Computed values

* amorphous In-Ga mixed oxide with a molar In-to-Ga ratio of 2:1, In atom (with a share of the trapped electrons; neighbours O at 2.12, 2.20 and 2.26 Å; nearest metal Ga at 2.88 Å; 1.81 Å from the defect) at an O vacancy (charge 0; the missing O was bonded to 2 In and 2 Ga; nearest metals In at 1.8 Å, Ga at 1.8 Å, In at 2.1 Å, Ga at 2.3 Å and Ga at 3.7 Å): LAK on r²SCAN geometries (remark: such values missed their lab check, which had only other elements; a learned potential made the glass) indium-115 quadrupolar coupling C_Q -355 MHz, quadrupole asymmetry parameter η 0.72
* HfSiO₄ in #141, P-F pair (PSi–FO), charge -1, spin 1/2, about C1 symmetry, nucleus: P with 3 O at 1.66 to 1.78 Å and 1 Si at 2.45 Å, part of the defect and with the most spin: HSE06 (remark: this charge is never the stable one) site spin magnetisation (Voronoi-cell integration) 0.510 electrons, PAW-sphere s spin population of the atom 0.083 electrons, atomic p spin population ρ_p (PAW sphere) 0.253 electrons, d-projected spin magnetization within the atom's PAW sphere 0.029 electrons
* Zr-for-Al substitution at the (21-30) 180° domain wall of wurtzite-structure AlN, IDB*-type boundary kinked every 2½ cells, advancing by displacement of its kinks, defect in the +1 charge state, 123 Å² of wall per defect: PBEsol on r²SCAN+rVV10 geometries (remark: not checked against measurements; uncorrected for its images' field, which can attract the wall) activation energy for the domain wall to step through the defect (easier direction) 0.932 eV, E_b (wall step through the defect, harder direction) 0.940 eV, overall energy barrier for the domain wall to pass the defect, easier direction 1.485 eV, overall activation energy for the domain wall to cross the defect, harder direction 1.486 eV
* amorphous In-Zn mixed oxide with a molar In-to-Zn ratio of 5:1, O atom (bonded to 2 In and 1 Zn; to 3 In and 1 Zn without the defect; 2.88 Å from the defect) at an O vacancy holding one H (charge -1; as H on metal; the missing O was bonded to 4 In; nearest metals In at 1.9 Å, In at 2.0 Å, In at 2.3 Å, In at 2.9 Å and Zn at 3.7 Å): r²SCAN (remark: not checked against measurements; a learned potential made the glass; it may ionize in a larger cell; metals trap two of the electrons, and in HSE06 such forms are almost never as stable as charge +1; without the cell's charged background, about 0.2 eV higher per unit of positive charge; with the core hole its sign may differ) O 1s XPS binding energy shift (initial-state approximation) referenced to the mean of all O sites in the defect-free film -0.22 eV, initial-state O 1s core-level binding energy shift relative to the same atom in the defect-free structure -0.40 eV
* Si₀.₅Ge₀.₅(100)-2×1 with 1 ML of H (one on every dimer atom), F atom (in F3S; bonded to S; F-S 1.59 Å) of reacted SF4 (split into F3S (on Ge) and F (on Si)), adsorption density 0.82 nm⁻²: r²SCAN+rVV10 (remark: one random arrangement of the alloy; other products may be lower) height relative to the topmost heavy atom of the surface before adsorption 2.8 Å
* zinc-blende GaAs, Zr on the Ga site (ZrGa), M_tot = 0 μ_B at q = +1, M_tot = 1 μ_B at q = 0: r²SCAN (remark: this method missed its lab check) donor level (1+/0) above E_v 0.88 eV, donor level (1+/0) below E_c 0.08 eV
* ordered GeSe₀.₇₅S₀.₂₅ in #2, Li on the Ge site (LiGe), ordered alloy, Wyckoff 2i, site coordination 1 S + 2 Se, d_avg = 2.53 Å: r²SCAN+rVV10 closest lithium–sulfur distance, charge state -1 2.40 Å, Li dopant offset from the lattice site at q = -1 0.25 Å
* a-InGaZnO (In:Ga:Zn = 1:1:2), O atom (bonded to 1 In and 2 Zn; 2.63 Å from the defect) at an O vacancy (charge +2; the missing O was bonded to 1 Ga and 3 Zn; nearest metals Zn at 2.1 Å, Zn at 2.3 Å, Ga at 2.9 Å, Zn at 2.9 Å and Zn at 3.4 Å): r²SCAN (remark: not checked against measurements; a learned potential made the glass; without the cell's charged background, about 0.2 eV higher per unit of positive charge; with the core hole its sign may differ) O 1s XPS binding energy shift (initial-state approximation) referenced to the mean of all O sites in the defect-free film -0.82 eV, initial-state O 1s core-level binding energy shift relative to the same atom in the defect-free structure 0.09 eV